DFT results

Crystal & System & Functional & Remark & Effective coordination number in cation layer 7 (counted from the face with the higher vacuum level) & Effective coordination number in cation layer 8 (counted from the face with the higher vacuum level) \\
\hline
vacuum-separated Hf0.5Zr0.5O2 (100) slab containing 8 cation planes and constructed from the tetragonal structure (space group P42/nmc) & Miller indices referred to a 3.6 × 3.6 × 5.2 Å cell, alternating Hf and Zr planes, 1×2 supercell, clean surfaces & r2SCAN+rVV10 & not checked against measurements; it may have no barrier to the lower form; only metastable & 6.5 & 5.6 \\